Compound; Symmetry; Case; Functional; Remark; Result
Y₂CI₂; R-3m, #166; two-dimensional crystal, 1 layer; HSEsol; -; electron affinity 4.52 eV
Al₃Ni₂Ta(110); P4/mmm, #123; 4.0 Å film; r²SCAN; -; "mean distance to the nearest neighbour 2.465 Å; distance between the film's outermost nuclei 2.234 Å; shortest distance between two atoms 2.414 Å"
Hf₄C₂AsTe; P-6m2, #187; -; GGA-PBEsol; -; formation energy -0.98 eV/atom
TaHf₂Ca₃N₆(100); C2/m, #12; 6.9 Å film; r²SCAN; -; work function 1.63 eV
PbGeSn₂Se₃Te; Amm2, #38; -; r2SCAN+rVV10; doubtful: the cell and its end members may not have kept one structure; energy of mixing from Pb2Sn2Se3Te and Ge2Sn2Se3Te in the Amm2 structure -4.240 meV/atom
Ga₂Pt₂Ba; P4/nmm, #129; -; GGA-PBEsol; -; formation energy -0.79 eV/atom
W₂VHfO₁₀; Cm, #8; -; HSE12; -; largest spin moment on one atom 0.995 μB
β-PbO2; P42/mnm; (110) surface, 3.5 Å film; mTASK; doubtful; work function 6.04 eV